{"compound": "tetragonal RaFAt", "space_group": "No. 129", "method": "mBEEF", "hole effective mass (harmonic mean over directions) [m_e]": 0.880}
{"compound": "orthorhombic In₂HfO₅", "space_group": "No. 63", "system": "(001)-oriented surface, 5.4 Å film", "method": "r2SCAN meta-GGA", "electron affinity χ [eV]": 3.75}
{"compound": "orthorhombic Ga₅N₃Se₃", "space_group": "No. 25", "method": "GGA-PBEsol", "density of states within about 0.4 eV of the Fermi energy [states/eV per atom]": 0.072}
{"compound": "triclinic Cd₄Sn₅GeO₁₆", "space_group": "No. 2", "system": "neutral V_O (site 2 of 8), 52-atom cell", "method": "HSE06 hybrid DFT", "calculated maximum gap around the Fermi energy [eV]": 2.301, "calculated E_LUMO − E_HOMO [eV]": 2.301}
{"compound": "monoclinic LaYGe₃", "space_group": "No. 15", "method": "r2SCAN+SOC", "density of states within about 0.4 eV of the Fermi energy [states/eV per atom]": 0.490}
{"compound": "rhombohedral Mg₃Zr₂", "space_group": "No. 166", "method": "r2SCAN meta-GGA", "calculated band gap E_g [eV]": 0.00}
{"compound": "orthorhombic Cr₃C₂", "space_group": "No. 63", "system": "In_Cr (site 1 of 2), 1 in 18", "method": "MACE-MPA-0 (machine-learned potential)", "energy of substitution [eV]": 4.37}
{"compound": "monoclinic TaNb₂Al₉", "space_group": "No. 12", "system": "(100)-oriented surface, 8.6 Å film", "method": "DFT-LDA", "density of states within about 0.2 eV of the Fermi energy [states/eV per atom]": 0.809}
{"compound": "SrIrZnSn", "space_group": "R3m", "system": "Sb substituting for Sn, 1 in 8", "method": "r2SCAN meta-GGA", "density of states within about 0.4 eV of the Fermi energy [states/eV per atom]": 0.398}
{"compound": "1T-TiS2", "space_group": "P-3m1", "system": "Mo substituting for Ti, 1 in 9", "method": "vdW-DF2", "total spin moment m_s of the cell [μB]": 2.002, "maximum spin magnetic moment on a single atom [μB]": 1.248}
{"compound": "orthorhombic Ba₂CaZn₁₁", "space_group": "No. 71", "method": "r2SCAN meta-GGA", "maximum zone-centre vibrational frequency of the computational cell [cm⁻¹]": 212.4, "polycrystalline Poisson's ratio ν (Hill average)": 0.297, "polycrystalline longitudinal sound velocity [km s⁻¹]": 3.549, "polycrystalline shear wave velocity [km s⁻¹]": 1.906, "θ_D from elastic constants [K]": 226.6}
{"compound": "rhombohedral HfSn₂S₃Se₃", "space_group": "No. 146", "system": "free-standing 2D crystal, 3 layers", "method": "DFT-LDA", "remark": "doubtful", "electron affinity χ [eV]": 5.89}